When Cd2Ca2Sb3 (space group #12) is calculated with r²SCAN+rVV10, the ΔE_f is -0.72 eV atom⁻¹.
When YMg9Pd3 (space group C2/m) is calculated with r2SCAN, the interband contribution to ε_2 at 3 eV is 8.5 and the interband contribution to ε_2 at 5 eV is 3.3.
When CuNi3Y2Ge4 (space group #115) is calculated with r2SCAN, the ρλ product along the least favorable axis is 18.3 ×10⁻¹⁶ Ω m².
When WTaSe4 (space group #6) is calculated with r²SCAN+rVV10, the first-order pressure coefficient of the electronic gap is -45.4 meV/GPa, the calculated slope of E_g versus the natural logarithm of volume is 1.77 eV, the calculated rate of change of the minimum vertical gap with the natural logarithm of volume is 0.93 eV, the slope of ln(magnetic moment) vs. ln(volume) is 2.04 and the hydrostatic bulk modulus is 38.9 GPa.
We ran r²SCAN shifted to the HSE06 gap on PdZnSrF6 (space group #149) and found that its real part of the refractive index at 589 nm with the electric field perpendicular to c is 1.54 and its refractive index n_c at 589 nm is 1.51.
When CuFe2Rh3S8 (space group R3m) is calculated with r2SCAN, the Curie point temperature is 441 K, the T_MF is 726 K, the paramagnetic Curie–Weiss temperature is -819 K and the total magnon bandwidth W_mag is 90 meV.
We ran r2SCAN on ErMoC2 (space group Pnma) and found that its ρλ product along the least favorable axis is 26.9 ×10⁻¹⁶ Ω m².
When Al3PdRu2 (space group #65) is calculated with r2SCAN, the interband contribution to ε_2 at 3 eV is 12 and the interband contribution to ε_2 at 5 eV is 6.0.